Calculated properties

tetragonal Sr2Pb2SmCu3O8 (P4/mmm) by r2SCAN => average electron effective mass 0.91 mₑ